Calculated properties

trigonal HgSeTe2Zn2 [#156] ((10-10) plane strained biaxially by +3%) was studied in r²SCANh, where its computed band gap equals 0.75 eV.